We ran r²SCAN on the (100) surface of CaPtGe (Imm2) (4.3 Å film) and found that its mean nearest-neighbor separation is 2.618 Å, its film thickness (nucleus to nucleus) is 2.796 Å and its shortest nearest-neighbor distance is 2.466 Å. When Te$_{As}$ (site 2 of 4) in Al$_3$B$_3$As$_4$Sb$_2$ (No. 156) (1 in 12) is calculated with GGA-PBEsol (remark: doubtful), the net spin magnetic moment per cell is 0.125 μ_B and the largest local magnetic moment (spin contribution) is 0.016 μ_B. We ran HSE06 on a (11$\bar{2}$0) surface slab of ruthenium monoboride (RuB) (about 7 Å thick) and found that its work function is 4.25 eV. When Va$_{Co}^{0}$ (site 1 of 2) in Co$_8$MoW$_2$Nb (No. 115) (24-atom cell) is calculated with PBEsol+DMFT, the largest persistent d-electron local moment in the paramagnet is 0.502 μ_B and the largest instantaneous d-shell magnetic moment is 1.797 μ_B. When a freestanding sheet of NiMg$_2$Br$_6$ (No. 12) (2 layers) is calculated with PBEsol+DMFT, the calculated electronic band gap is 4.25 eV. We ran PET-OMat-S (machine-learned potential) on FeCa$_3$O$_4$ (No. 221) (remark: doubtful: the cell and its end members may not have kept one structure) and found that its ΔE$_{mix}$ vs. Fm$\bar{3}$m CaO and Fm$\bar{3}$m FeO is 49.87 meV/atom. We ran GGA-PBEsol on Va$_{Ga}^{0}$ (site 1 of 3) in Ga$_3$ZnY$_4$ (No. 25) (32-atom cell) and found that its DOS within ~0.4 eV of E$_F$ is 1.028 states/eV per atom. When double perovskite WCdBa$_2$O$_6$ is calculated with r²SCAN, the calculated width of the largest electronic gap close to E$_F$ is 3.517 eV and the calculated energy gap between occupied and unoccupied states is 3.517 eV. When AgRbS$_3$ (No. 15) is calculated with LDA (remark: doubtful: it includes the strain energy of another functional's geometry), the enthalpy of formation is -0.45 eV per atom. We ran PBEsol+U on Cu$_2$BeCl$_4$ (No. 121) and found that its atomic volume is 19.6 Å^3/atom. We ran HISS on Cl$_{S}$ (next to 2 Hf and 1 V) in VZrHf$_2$S$_8$ (No. 10) (1 in 16) and found that its net spin magnetic moment per cell is 3 μ_B and its largest local magnetic moment (spin contribution) is 1.842 μ_B. We ran PET-OMAD-S (machine-learned potential) on Mo$_4$W$_2$Ta(0 1 0) (No. 8) (4.7 Å film) and found that its surface energy σ is 3.73 J m-2.